DFT results

4H-SiC [P63mc], B_C–Ge_Si complex, 4H polytype, charge 0, spin 1/2, on the hexagonal site of Si and the quasi-cubic site of C, about C1 symmetry, nucleus: Si with 3 C at 1.87 to 1.90 Å and 1 B at 1.98 Å, 1.98 Å from the atom with the most spin; PBEsol on HSE06 geometries; ∫(ρ↑ − ρ↓) dV over the atom's Voronoi cell: 0.069 electrons
monoclinic HfO2 [P21/c], N on O's site next to interstitial Li, charge -1, spin 1/2, on the O site with 4 Hf at a mean 2.20 Å, about C1 symmetry, nucleus: Hf with 6 O at 2.07 to 2.30 Å, 1 N at 2.16 Å and 1 Li at 2.68 Å, 3.34 Å from the atom with the most spin; PBEsol on HSE06 geometries (remark: this charge is never the stable one); ∫(ρ↑ − ρ↓) dV over the atom's Voronoi cell: 0.106 electrons